PbI$_{2}$ (P3m1), 2D sheet, 2-layer by rVV10 -> ionisation energy 6.36 eV
Zn$_{2}$Sn$_{2}$GeO$_{8}$(1 0 0) surface (C2/m), film 10.4 angstroms in thickness by DFT (PBEsol) -> surface energy σ 0.28 J m⁻²
PbSnSTe (P1), I incorporated on the Te sublattice (ITe) (next to 2 Pb and 4 Sn), substitution level 1/8 by SevenNet-0 (machine-learned potential) -> substitution energy -0.42 eV
RuRhNiAl3 (P4mm), Ge substituting for Al (next to 6 Al, 4 Ni and 4 Ru), 1 in 12 by HSE06 hybrid DFT -> substitution energy 0.88 eV
Mg$_{2}$PbSnSe$_{4}$ (Pmm2), neutral Se vacancy defect (VSe) (site 1 of 4), 32-atom supercell, referenced to the pure elements by DFT (PBEsol) -> energy of formation 2.79 eV
PtPS (P2$_{1}$3) by DFT (PBEsol) (remark: without LO-TO splitting) -> highest optical phonon frequency at Γ 399 cm-1
TiV$_{2}$Mo, (110)-oriented slab, ~9 Å thick, outermost Ti replaced by Ta by rev-vdW-DF2 -> density of electronic states g(E) within roughly 0.2 eV on either side of the Fermi level 1.344 states/eV per atom
BaAl$_{2}$Ti$_{2}$O$_{8}$(10-11) surface (P-3), film 4.1 angstroms in thickness by HSEsol+SOC -> ionisation energy 7.53 eV
Hf2Nb2Ti3C7 (R-3m), B substituting for C (next to 3 Hf and 3 Nb), 4.76% B by DFT (PBEsol) -> density of electronic states g(E) within roughly 0.4 eV on either side of the Fermi level 0.228 states/eV per atom
In$_{2}$CuAu$_{3}$Sn$_{3}$ (P3m1) by HSE06 hybrid DFT (remark: doubtful: it includes the strain energy of another functional's geometry) -> heat of formation -0.13 eV per atom
MgRuCoSi (F-43m), neutral antisite Ru on the Co sublattice (RuCo), 32-atom supercell, referenced to the pure elements by SOGGA -> energy of formation 0.24 eV
VMo5Ge2 (P-4m2), neutral V vacancy, 32-atom cell by DFT (PBEsol) -> density of electronic states g(E) within roughly 0.4 eV on either side of the Fermi level 0.542 states/eV per atom
CuC$_{4}$N$_{2}$H$_{4}$Cl$_{2}$ (C2/m), 2D sheet, 1-layer slab by BEEF-vdW -> maximum site-projected spin moment 0.524 μ_B
La$_{2}$Pd$_{4}$Al$_{3}$Si (P-4m2), neutral Pd vacancy defect (VPd) (site 1 of 3), 30-atom supercell, referenced to the pure elements by DFT (PBEsol) -> energy of formation 1.95 eV
Ta$_{4}$MoSSe$_{9}$ (Cm), Bi incorporated on the Se sublattice (BiSe) (site 9 of 9), substitution level 1/27 by HSE06+D3(BJ) (remark: doubtful: this method may have relaxed the cell to another structure than the given one) -> density of electronic states g(E) within roughly 0.4 eV on either side of the Fermi level 0.511 states/eV per atom
BaLa$_{3}$(1 1 0) surface (P4/mmm), film 13.1 angstroms in thickness by r2SCAN meta-GGA -> workfunction 2.51 eV
Y$_{5}$CS$_{5}$(0 1 0) surface (C2/m), film 8.1 angstroms in thickness by DFT-LDA -> surface energy σ 0.82 J m⁻²
Pt2Se3Te (P3m1) by HISS -> density of electronic states g(E) within roughly 0.4 eV on either side of the Fermi level 0.194 states/eV per atom
SnGeSi$_{5}$C (I-4) by HSE06 hybrid DFT -> effective mass of electrons 0.25 m₀
PbO$_{2}$(0 0 1) surface (Pnma), film 8.5 angstroms in thickness by r2SCAN meta-GGA -> mean distance to the closest neighbouring atom 2.110 Å, slab thickness d between the centres of the outermost atoms 9.354 Å, shortest nearest-neighbor distance 2.002 Å
RuCo$_{3}$Ge$_{3}$Si (R3), neutral antisite Si on the Ru sublattice (SiRu), 32-atom supercell, referenced to the pure elements by r2SCAN meta-GGA -> energy of formation 3.58 eV
full-Heusler MnCo$_{2}$Sn, Ge incorporated on the Co sublattice (GeCo), 25% Ge-doped by DFT (PBEsol) (remark: doubtful: the cells may differ in a second way, such as a distortion that only some of them made, so their differences needn't come from the stated change) -> doped-site bond distance d$_{avg}$, averaged over the 8 nearest neighbours 2.720 Å, change in average atomic volume 7.803 %
Mg$_{3}$Y$_{3}$IrPt$_{2}$(10-10) surface (P-62m), film 18.9 angstroms in thickness by r2SCAN meta-GGA -> calculated band gap 0.00 eV
wurtzite-stannite Cu$_{2}$CdSiSe$_{4}$, Zn incorporated on the Si sublattice (ZnSi), substitution level 1/4 by r2SCAN meta-GGA -> a-axis length 8.010 Å, cell length b 6.839 Å, lattice parameter c 6.592 Å, doped-site bond distance d$_{avg}$, averaged over the 4 nearest neighbours 2.419 Å, change in average atomic volume 0.712 %